HSE06 hybrid DFT gives CdGeP2 chalcopyrite a lattice thermal conductivity along the most conductive direction at 300 K from the Boltzmann transport equation with HSE06 of 15.55 W m⁻¹ K⁻¹.
HSE06 hybrid DFT gives Y3GaO6 (Cmc21) (temperature: 300) a lattice thermal conductivity along the most conductive direction at 300 K from the Boltzmann transport equation with HSE06 of 6.22 W m⁻¹ K⁻¹, a direction-averaged LTC in the isotopically pure limit at 300 K (phonon BTE at the HSE06 level) of 4.79 W m⁻¹ K⁻¹, a relative contribution of four-phonon processes to the scattering of heat-carrying modes at 300 K, from the Boltzmann transport equation with HSE06 of 5.8 %, a phonon MFP at 50% of cumulative κL at 300 K from the HSE06 Boltzmann transport equation of 36.6 nm, a HSE06 lattice thermal conductivity in the a direction at 300 K from the phonon BTE of 4.64 W m⁻¹ K⁻¹ and a κph,b (300 K, HSE06 BTE) of 3.50 W m⁻¹ K⁻¹.
HSE06 hybrid DFT gives Sr3InP3 (Pnma) a lattice thermal conductivity along the most conductive direction at 300 K from the Boltzmann transport equation with HSE06 of 2.95 W m⁻¹ K⁻¹.
HSE06 hybrid DFT predicts that orthorhombic SrGaH5 (Pnma, orthorhombic) (temperature: 300) has a lattice thermal conductivity along the most conductive direction at 300 K from the Boltzmann transport equation with HSE06 of 2.04 W m⁻¹ K⁻¹, a direction-averaged LTC in the isotopically pure limit at 300 K (phonon BTE at the HSE06 level) of 1.47 W m⁻¹ K⁻¹, a relative contribution of four-phonon processes to the scattering of heat-carrying modes at 300 K, from the Boltzmann transport equation with HSE06 of 27.0 %, a phonon MFP at 50% of cumulative κL at 300 K from the HSE06 Boltzmann transport equation of 6.1 nm, a HSE06 lattice thermal conductivity in the a direction at 300 K from the phonon BTE of 1.24 W m⁻¹ K⁻¹ and a κph,b (300 K, HSE06 BTE) of 2.04 W m⁻¹ K⁻¹.